DFT results

formula & space group & functional & result \\
\hline
ZrNi2Zn & P63/mmc & r²SCAN & states at the Fermi level per eV per atom of its element (Zr 4d) 0.79; states at the Fermi level per eV per atom of its element (Ni 3d) 0.37; states at the Fermi level per eV per atom of its element (Zn 3d) 0.015 \\
CsBrO4 (cesium perbromate) & I4_1/amd & r²SCAN & energy above hull 256 meV/atom; cohesive energy 2.67 eV/atom; density 3.78 g/cm³ \\